First-principles data

According to r2SCAN+U, SrLaFe2O6 in R32, No. 155 has a magnetisation of 0.89 T and a spin polarisation at Fermi level of 100 %.

At the r²SCAN level, Eu2SiS4 in P21/m shows a magnetisation of 0.98 T.

At the r²SCAN level, V2RuPt8 in C2/m, No. 12 shows a magnetisation of 0.032 T and a spin polarisation at Fermi level of 38 %.

At the r²SCAN level, NiTa8C4S8 in R-3m shows a magnetisation of 0.060 T and a spin polarisation at Fermi level of -5 %.

At the r²SCAN level, FePd2Ag in P4/mmm, No. 123 shows a magnetisation of 0.75 T and a spin polarisation at Fermi level of -44 %.

According to r²SCAN, Sc2Ti3Sn4 in P21/c has a magnetisation of 0.15 T and a spin polarisation at Fermi level of 15 %.

At the r²SCAN level, Pd3Pt in P-6m2, No. 187 shows a magnetisation of 0.32 T and a spin polarisation at Fermi level of -59 %.

According to r2SCAN+rVV10, Rb2NaZnAs2 in Ibam, No. 72 has a magnetisation of 0.055 T and a spin polarisation at Fermi level of -32 %.

According to r2SCAN+rVV10, Y7P3 in P63mc, No. 186 has a magnetisation of 0.051 T and a spin polarisation at Fermi level of -31 %.

According to r²SCAN, Gd2Be2GeSi in P-6m2, No. 187 has a magnetisation of 1.63 T and a spin polarisation at Fermi level of -39 %.

According to r2SCAN+U, RaVF6 in C2/m, No. 12 has a magnetisation of 0.098 T.

According to r²SCAN, Co2Ir in Immm, No. 71 has a magnetisation of 1.53 T and a spin polarisation at Fermi level of -56 %.

At the r²SCAN level, Ca2CePuN4 in P2/m, No. 10 shows a magnetisation of 0.38 T.

According to r2SCAN+rVV10, Tl2BaUCl8 in Pmmm, No. 47 has a magnetisation of 0.064 T.

At the r2SCAN+U level, Rb2CaFeF6 in I4/mmm shows a magnetisation of 0.29 T.

At the r²SCAN level, Sc3HfCo4 in Pmmm, No. 47 shows a magnetisation of 0.14 T and a spin polarisation at Fermi level of 41 %.

According to r2SCAN+rVV10, U2SeS3 in R-3m, No. 166 has a magnetisation of 0.28 T.

At the r2SCAN+U level, Mn2CrO5 in P2/c, No. 13 shows a magnetisation of 1.46 T.

At the r²SCAN level, Gd3Co3Ga in Cmcm, No. 63 shows a magnetisation of 1.59 T and a spin polarisation at Fermi level of 8 %.

According to r2SCAN+rVV10, RbPb2NpCl8 in Pmmm, No. 47 has a magnetisation of 0.14 T.

At the r²SCAN level, RhPt12Ga3 in P4/mmm, No. 123 shows a magnetisation of 0.11 T and a spin polarisation at Fermi level of -14 %.

At the r2SCAN+U level, LiU2O6 in Pnn2 shows a magnetisation of 0.091 T.

At the r²SCAN level, NbFe8Al3 in P3m1, No. 156 shows a magnetisation of 1.26 T and a spin polarisation at Fermi level of -10 %.

According to r2SCAN+U+rVV10, Rb2CrBr2Cl2 in Cmce, No. 64 has a magnetisation of 0.22 T.

According to r2SCAN+U, MgCrF4 in C2/c, No. 15 has a magnetisation of 0.66 T.

According to r2SCAN+U, NaAgFeF6 in P42nm, No. 102 has a magnetisation of 0.39 T.

According to r²SCAN, PaNi2H6 in P6/mmm has a magnetisation of 0.25 T and a spin polarisation at Fermi level of 66 %.

According to r²SCAN, Y7Rh3 in P63mc, No. 186 has a magnetisation of 0.014 T and a spin polarisation at Fermi level of 8 %.

At the r²SCAN level, Ag3BiF8 in P2, No. 3 shows a magnetisation of 0.10 T and a spin polarisation at Fermi level of -100 %.

According to r2SCAN+rVV10, Y6FeBr10 in P-1, No. 2 has a magnetisation of 0.046 T.

According to r²SCAN, CoU2S5 in C2/c has a magnetisation of 0.37 T and a spin polarisation at Fermi level of 100 %.

According to r²SCAN, cubic Laves phase SrIr2 has a magnetisation of 0.099 T and a spin polarisation at Fermi level of 4 %.